{"compound": "free-standing (-101) slab of monoclinic (P21/c) ZrO₂ with 4 cation layers", "system": "uncovered surfaces", "method": "r²SCAN+rVV10", "remark": "this method missed its lab check; the film left that phase as it relaxed, and what it became depends on the search", "cation interlayer relaxation Δd_1,2 vs. bulk (counted from the surface inward, top and bottom averaged) [%]": -9.3, "cation interlayer relaxation Δd_2,3 vs. bulk (counted from the surface inward, top and bottom averaged) [%]": -16.4}
{"compound": "a free-standing (010) film of 7 cation layers cut from polar orthorhombic (Pca21) Hf0.5Zr0.5O2", "system": "polar axis c, Hf and Zr in alternate planes, bare", "method": "r²SCAN+rVV10", "remark": "this method missed its lab check", "deviation of the cation interplanar spacing d_1,2 from its bulk value (planes indexed from the higher-vacuum-level surface) [%]": -1.1, "deviation of the cation interplanar spacing d_2,3 from its bulk value (planes indexed from the higher-vacuum-level surface) [%]": 8.3, "deviation of the cation interplanar spacing d_3,4 from its bulk value (planes indexed from the higher-vacuum-level surface) [%]": -0.4, "deviation of the cation interplanar spacing d_4,5 from its bulk value (planes indexed from the higher-vacuum-level surface) [%]": -0.2, "deviation of the cation interplanar spacing d_5,6 from its bulk value (planes indexed from the higher-vacuum-level surface) [%]": 0.4, "deviation of the cation interplanar spacing d_6,7 from its bulk value (planes indexed from the higher-vacuum-level surface) [%]": -3.1}
{"compound": "Pca2_1 HfO₂ (101) slab in vacuum (5 cation layers)", "system": "polar axis along c, clean surfaces", "method": "r²SCAN+rVV10", "remark": "this method missed its lab check; it may have no barrier to the lower form; only metastable", "bulk-referenced out-of-plane strain between cation planes 1 and 2 (labeled from the face with positive bound polarization charge) [%]": 8.1, "bulk-referenced out-of-plane strain between cation planes 2 and 3 (labeled from the face with positive bound polarization charge) [%]": -8.1, "bulk-referenced out-of-plane strain between cation planes 3 and 4 (labeled from the face with positive bound polarization charge) [%]": 3.2, "bulk-referenced out-of-plane strain between cation planes 4 and 5 (labeled from the face with positive bound polarization charge) [%]": -8.7}